## amorphous In-Ga-Zn oxide (In:Ga:Zn = 2:2:1), O atom (bonded to 1 In, 2 Ga and 1 Zn; 2.56 Å from the defect) at interstitial H (charge +1; as a hydroxyl; nearest metals Ga at 2.3 Å, Ga at 2.3 Å, Zn at 2.4 Å, Zn at 2.5 Å and In at 2.6 Å)
LAK on r²SCAN geometries results
remark: such values missed their lab check; a learned potential made the glass; includes a lasting rearrangement of the glass; the sign means little, as η is near 1
oxygen-17 quadrupolar coupling C_Q: 3.81 MHz

## clean Si(001) 2×1, reaction SiHCl3(g) → SiCl3* + H* (dissociative adsorption; SiCl3 goes to the Ge atom and H to the Si atom) at neighbouring atoms of two dimers in one row (bare Si and bare Ge), 2.36 nm² cell
rev-vdW-DF2//r²SCAN+rVV10 results
remark: not checked against measurements; the path was followed in a higher electronic state
E_rxn (product vs. separated reactants): -1.61 eV